- Σ11 (110)/(-7 -7 12)[1-10] asymmetric tilt grain boundary in bcc Mo: DFT-r2SCAN distance from the centre of the largest interstitial void to the nearest atomic nucleus 2.14 Å
- Σ3 (55$\bar{1}$)//(117) asymmetric [1$\bar{1}$0] tilt boundary of a rock-salt MgO bicrystal: DFT-r2SCAN distance from the centre of the largest interstitial void to the nearest atomic nucleus 2.08 Å
- the asymmetric 50.1° grain boundary (2 -3 0)/(-2 8 -7) (Σ39) in fcc Cu: DFT-r2SCAN (remark: a lower structure may exist) largest interstitial site radius, center to nearest nucleus 2.10 Å
- the Σ51 (117)[1-10] symmetric tilt grain boundary in fcc Rh: DFT-r2SCAN distance from the centre of the largest interstitial void to the nearest atomic nucleus 2.03 Å
- the Σ37 (750)[001] symmetric tilt grain boundary in bcc Ta: DFT-r2SCAN distance from the centre of the largest interstitial void to the nearest atomic nucleus 2.07 Å
- Σ11 (113)[1-10] symmetric tilt grain boundary in diamond-cubic C: DFT-r2SCAN distance from the centre of the largest interstitial void to the nearest atomic nucleus 2.03 Å
- Σ51 (117)[1-10] symmetric tilt grain boundary in CsCl-type IrAl: DFT-r2SCAN distance from the centre of the largest interstitial void to the nearest atomic nucleus 2.17 Å
- asymmetric 33.6° grain boundary (-2 -13 5)/(-3 -3 2) (Σ33) in fcc Au: DFT-r2SCAN largest interstitial site radius, center to nearest nucleus 2.31 Å
- Σ53 (6-41)[11-2] symmetric tilt grain boundary in diamond-cubic Si: DFT-r2SCAN (remark: may depend on the cell's size) distance from the centre of the largest interstitial void to the nearest atomic nucleus 2.73 Å
- the (334)[1-10] symmetric tilt grain boundary in β-Sn: DFT-r2SCAN (remark: r2SCAN puts another bulk phase lower; a lower structure may exist; the boundary is a wide layer) distance from the centre of the largest interstitial void to the nearest atomic nucleus 2.88 Å
- Σ7 (0001) twist grain boundary in hcp Re: DFT-r2SCAN distance from the centre of the largest interstitial void to the nearest atomic nucleus 1.99 Å
- (31$\bar{4}$1) twin boundary of hexagonal close-packed Zr: DFT-r2SCAN (remark: r2SCAN puts another bulk phase lower; a lower structure may exist; may depend on the cell's size; the boundary is a wide layer) distance from the centre of the largest interstitial void to the nearest atomic nucleus 2.27 Å